| compound | symmetry | case | method | surface energy γ [J/m^2] |
|---|---|---|---|---|
| PdRuLa2 (110) | Fm-3m, no. 225 | 12.6 Å thin film | DFT (PBEsol) | 0.9 |